DFT results

Task: estimate the rVV10 result for silicon(IV) sulfide (SiS2) (#205).
Answer: energy relative to the P6322 structure 209.9 meV/atom

Task: estimate the DD-r²SCANH result for carbon bisulfide (CS2) (#64) (at a pressure of 1 GPa).
Answer: onset of strong absorption (10 per μm) 5.130 eV, reflectance at 589 nm 12.90 %, refractive index at 589 nm 2.121, extinction coefficient at 589 nm 0.000, refractive index at 193 nm 1.564 and extinction coefficient at 193 nm 2.589

Q: What does PBEsol+DMFT give for ZrFeC2 (#129)?
A: The largest lasting moment of a d shell in the paramagnet is 0.213 μB, the largest instantaneous moment of a d shell is 1.708 μB and the mass enhancement of the quasiparticles is 1.300.

Q: What does PET-OMat-S (machine-learned potential) give for Na2IrF6 (P-31m) (at 7.5 GPa)?
A: The volume is 12.3 Å³ per atom.

Q: What does r²SCAN+rVV10 give for ScTl3C3 (#194)?
A: The theoretical band gap is 0.00 eV.

Task: estimate the HSEsol result for SrScPt2Ga2 (#164).
Answer: volume 20.2 Å³ per atom

Q: What does r²SCAN give for rock-salt tin(II) selenide (#225) (biaxially strained by +2.25% in the (111) plane, cell otherwise fixed)?
A: The theoretical band gap is 0.00 eV.
Experiment gives unstrained SnSe (B29, Pnma) a band gap of 0.88 eV.

Task: estimate the HSE result for InAlAsSb (#59).
Answer: theoretical band gap 0.00 eV